Calculated properties

compound & space group & system & theory & result \\
\hline
nickel indium antimonide (Ni2InSb) & Fm-3m & at 6 GPa & GGA-PBE & density of states within about 0.2 eV of the Fermi level 0.483 states/eV per atom; mean Fermi velocity 4.678 10⁵ m/s \\
intermetallic InGa2Bi3 & P3m1 & +1.5% biaxial strain in the (10-10) plane & GGA-PBE & density of states within about 0.2 eV of the Fermi level 0.145 states/eV per atom; energy relative to the unstrained cell 2.481 meV/atom; mean in-plane stress, positive in tension 0.860 GPa \\
TaWMoAs3 & P3m1 & - & revPBE & density of states within about 0.2 eV of the Fermi level 0.507 states/eV per atom \\
intermetallic Ni2Cu3Al3 & C2/m & +3% biaxial strain in the (010) plane, other dimensions held & GGA-PBEsol & density of states within about 0.2 eV of the Fermi level 0.371 states/eV per atom; energy relative to the unstrained cell 16.12 meV/atom; mean in-plane stress, positive in tension 6.560 GPa \\
intermetallic Fe2CoNi & P4/mmm & - & r²SCAN & density of states within about 0.2 eV of the Fermi level 0.946 states/eV per atom; mean Fermi velocity 3.240 10⁵ m/s; spin polarisation near the Fermi level -71.37 %; largest spin moment on one atom 3.081 μB \\
hafnium titanium tantalum silicide (HfTiTa2Si4) & Pmm2 & - & r²SCAN & density of states within about 0.2 eV of the Fermi level 0.441 states/eV per atom \\
NbTaAsP & Imm2 & - & LAK & density of states within about 0.2 eV of the Fermi level 0.129 states/eV per atom \\
lanthanum iridium silicide (LaIrSi3) & I4mm & - & PW91 & density of states within about 0.2 eV of the Fermi level 0.332 states/eV per atom \\